| formula | space group | theory | elastic stiffness C11 [GPa] | elastic stiffness C12 [GPa] | elastic stiffness C13 [GPa] | elastic stiffness C33 [GPa] | elastic stiffness C44 [GPa] |
|---|---|---|---|---|---|---|---|
| Ca2Pt6Si3 | #189 | r2SCAN meta-GGA | 203 | 118 | 117 | 214 | 53.2 |